Calculated properties

| crystal | case | theory | remark | initial-state O 1s core-level shift (CLS) from the mean O binding energy in the defect-free film [eV] | initial-state O 1s core-level binding energy shift relative to the same atom in the defect-free structure [eV] |
|---|---|---|---|---|---|
| a-InGaZnO (In:Ga:Zn = 4:1:1) | O atom (bonded to 2 In and 1 Ga; to 1 In and 2 Ga without the defect; 3.10 Å from the defect) at interstitial H (charge -1; as H on metal; nearest metals In at 1.8 Å, In at 2.1 Å, Zn at 3.0 Å, In at 3.1 Å and In at 3.4 Å) | r2SCAN | not checked against measurements; a learned potential made the glass; usually not the lowest form at this charge; without the cell's charged background, about 0.2 eV higher per unit of positive charge; with the core hole its sign may differ | 0.10 | 0.17 |